When wurtzite AlN with Ca on 8.33% of the cation sites and Ti on 8.33% of the cation sites ((0001) film at +1% biaxial strain, one quasi-random Al40Ca4Ti4N48 cell) is calculated with r²SCAN+rVV10, the volume per cation site is 22.24 Å³, the axial ratio c/a is 1.550, the average internal parameter u is 0.3890 and the mean in-plane stress (tensile positive) is 3.7 GPa.
When the polar Pca2₁ phase of HfO2 with 12.5 cat.% Lu and 12.5 cat.% Nb (σ = 0, single SQS configuration, Hf24Lu4Nb4O64) is calculated with r²SCAN+rVV10, the volume per cation site is 33.26 Å³ and the mean polar displacement of the anions from their fluorite sites is 0.288 angstrom.
We ran r²SCAN+rVV10 on wurtzite Al0.75Sc0.25N:Hf with 6.25% cation-site substitution and 2.08% of cation sites vacant for charge compensation ((0001) film, biaxial strain ε = +2%, one quasi-random cation arrangement in an Al32Sc12Hf3N48 cell) and found that its volume per cation site is 23.18 Å³, its axial ratio c/a is 1.438, its average internal parameter u is 0.4158 and its mean in-plane stress (tensile positive) is 5.6 GPa.
When rock salt Al0.67Sc0.33N with Y on 4.17% of the cation sites (stress-free, one quasi-random Al30Sc16Y2N48 cell) is calculated with r²SCAN+rVV10, the volume per cation site is 19.29 Å³.
When Mg-Ti co-doped wurtzite AlN with 16.7% Mg and 16.7% Ti on the cation sites (σ = 0, single SQS configuration, Al32Mg8Ti8N48) is calculated with r²SCAN+rVV10, the volume per cation site is 21.99 Å³, the axial ratio c/a is 1.571 and the average internal parameter u is 0.3866.
We ran r²SCAN+rVV10 on polar orthorhombic (Pca21) Hf0.75Zr0.25O2 with Sr on 6.25% of the cation sites and compensating vacancies on 3.12% of the O sites (σ = 0, single SQS configuration, Hf23Zr7Sr2O62) and found that its volume per cation site is 33.80 Å³ and its mean polar displacement of the anions from their fluorite sites is 0.280 angstrom.
We ran r²SCAN+rVV10 on Si-doped m-Hf0.5Zr0.5O2 (P21/c), 6.25 cat% Si (coherent with the (001) plane of the polar phase at +2% biaxial strain, in its own most stable orientation, one SQS supercell (Hf15Zr15Si2O64)) and found that its volume per cation site is 34.81 Å³ and its mean in-plane stress (tensile positive) is 2.4 GPa.
When polar orthorhombic (Pca21) ZrO2 with Y on 6.25% of the cation sites and Ta on 6.25% of the cation sites (stress-free, one quasi-random Zr28Y2Ta2O64 cell) is calculated with r²SCAN+rVV10, the volume per cation site is 34.02 Å³ and the mean polar displacement of the anions from their fluorite sites is 0.286 angstrom.
When polar orthorhombic (Pca21) ZrO2 with La on 12.5% of the cation sites and F on 6.25% of the anion sites (stress-free, one quasi-random Zr28La4O60F4 cell) is calculated with r²SCAN+rVV10, the volume per cation site is 35.63 Å³ and the mean polar displacement of the anions from their fluorite sites is 0.260 angstrom.
When polar orthorhombic (Pca21) Hf0.5Zr0.5O2 with Y on 6.25% of the cation sites and compensating vacancies on 1.56% of the O sites ((001) film, biaxial strain ε = +3%, one quasi-random cation arrangement in a Hf15Zr15Y2O63 cell) is calculated with r²SCAN+rVV10, the volume per cation site is 35.33 Å³, the mean polar displacement of the anions from their fluorite sites is 0.233 angstrom and the mean in-plane stress (tensile positive) is 11.0 GPa.
When strontium-doped tetragonal ZrO2 (space group P42/nmc) with Sr on 6.25% of its cation sites and compensating vacancies on 3.12% of its O sites (coherent with the (001) plane of the polar phase at 0% biaxial strain, in its own most stable orientation, one SQS supercell (Zr30Sr2O62)) is calculated with r²SCAN+rVV10 (remark: the tetragonal cell is distorted, and is tetragonal only on average), the volume per cation site is 34.38 Å³ and the mean in-plane stress (tensile positive) is 0.8 GPa.
When layered hexagonal phase of Al0.67Sc0.33N with a lanthanum cation fraction of 16.7%, constrained to stay flat (-1% biaxial strain relative to the wurtzite phase's (0001) plane, one Al24Sc16La8N48 SQS cell) is calculated with r²SCAN+rVV10, the volume per cation site is 24.37 Å³, the axial ratio c/a is 1.454 and the mean in-plane stress (tensile positive) is -15.6 GPa.